First-principles data

Calculations on a surface Al atom (bonded to 6 Ru and 3 Al, and to 2 C and Co of the adsorbate; 0.2 Å below the adsorbate-free surface's top heavy atom) beside intact adsorbed CoCp(CO)2 on clean (110)-oriented RuAl surface (coverage 1.00 per nm²) with r²SCAN+rVV10 yield an Al-Ru bond length (min) of 2.44 Å, a maximum Al–Ru bond length of 2.58 Å, a shortest Al–Al bond length of 2.85 Å, a length of the longest aluminum–aluminum bond of 2.93 Å, an interatomic distance of the Al-C bond (substrate to adsorbate) of 2.26 Å and an interatomic distance of the Al-Co bond (substrate to adsorbate) of 2.58 Å.